Computed values

Task: estimate the DFT-PBEsol result for Sc<sub>2</sub>MnS<sub>2</sub>Se<sub>2</sub> [#1].
Answer: elastic Debye temperature 169.9 K

Q: What does DFT (LDA) give for KAgF6 [R-3m]?
A: The volume is 13 Å³ per atom.

Task: estimate the r2SCAN+D3(BJ) result for HfZrS4 [P-3m1] (1 + 1 superlattice).
Answer: density 4.909 g/cm³, mean distance to the nearest neighbour 2.548 Å, lattice constant a 3.645 Å, lattice constant c 11.70 Å, mean distance from Hf to its 6 nearest neighbours 2.540 Å and mean distance from Zr to its 6 nearest neighbours 2.557 Å

Q: What does DFT-r2SCAN give for CdScAsSe [R3m] (on the lattice of CdYAsSe)?
A: The mean distance to the nearest neighbour is 2.678 Å and the mean distance from the Sc site to its 4 nearest neighbours is 2.698 Å.